Calculated properties

Task: estimate the HSE06 result for the (100) surface of CdSnO2 (space group P21/m) (11.9 Å film).
Answer: computed lowest direct bandgap 1.984 eV

Q: What does r2SCAN give for a neutral Ga interstitial in Ga2Al3BAs6 (space group Cm) (72-atom cell)?
A: The net spin magnetization integrated over the cell is 1 μ_B and the maximum local spin moment is 0.080 μ_B.

Q: What does r2SCAN+rVV10 give for the (010) surface of lithium azide (LiN₃) (film 8.2 angstroms in thickness)?
A: The γ_surf is 0.37 J m⁻².

Task: estimate the r2SCAN+rVV10 result for Sc4NiCu3 (space group P4/mmm).
Answer: electronic DOS in a window of about ±0.4 eV centered on the Fermi energy 0.697 states/eV per atom

Task: estimate the HISS result for a (010)-oriented Ag₂CdGeSe₃Te surface (space group Cm) (film 16.8 angstroms in thickness).
Answer: computed E_gap 1.80 eV

Q: What does PBE0-1/3 give for HfTiNiSi2 (space group I-4m2) (remark: doubtful)?
A: The computed largest energy gap near the Fermi level is 0.661 eV and the computed HOMO-LUMO gap is 0.661 eV.

Task: estimate the r2SCAN+rVV10 result for a (10-10)-oriented Mn₆Ge₂P surface (space group P-62m) (film 16.4 angstroms in thickness).
Answer: magnetization M 2.09 μB/atom

Q: What does PBEsol give for B₂CV₆ (space group R-3)?
A: The formation enthalpy is -0.29 eV atom⁻¹.

Task: estimate the HSE06 result for a (100)-oriented intermetallic HfCo₂Al₅ surface (space group I4/mmm) (film 7.9 angstroms in thickness).
Answer: electronic DOS in a window of about ±0.2 eV centered on the Fermi energy 0.480 states/eV per atom

Q: What does r2SCAN give for B_C[0] in LaCoBC (space group P4/nmm) (relative to the pure elements, supercell of 32 atoms)?
A: The defect formation enthalpy ΔHf is -0.13 eV.

Task: estimate the PBEsol result for a (100)-oriented intermetallic Ca₂Ir₂In surface (space group P4/mbm) (film 10.3 angstroms in thickness).
Answer: γ_surf 1.20 J m⁻²

Task: estimate the PBEsol result for a neutral Sn-on-Ge antisite in Ru2GeSn (space group P4/mmm) (32-atom cell, from the pure elements).
Answer: defect formation enthalpy ΔHf 0.59 eV